First-principles data

Compound  System  Theory  Remark  Result
bare anatase TiO2(101)  etch step CHF3(g) → CHF2 (on 1 O and 1 Ti) + F (on 1 Ti) (CHF3 breaking its C-F bond), 1.16 nm² cell  HSE06-D3(BJ)//r2SCAN+rVV10  not checked against measurements  adsorption energy before reaction (negative if bound) -0.44 eV; reaction energy (from the separated reactants to the product) -1.17 eV
SiH3F adsorbed on CsCl-type RuSi(110) with Ru/Si termination  -  detailed balance with unit sticking on RPBE//rev-vdW-DF2  the same calculation in rev-vdW-DF2 missed its lab check on binding energies; some starts fell apart, so it may be short-lived  log10 of the desorption rate constant in s⁻¹ (200 °C) 5.9; log10 of the desorption rate constant in s⁻¹ (300 °C) 7.7; log10 of the desorption rate constant in s⁻¹ (400 °C) 9.0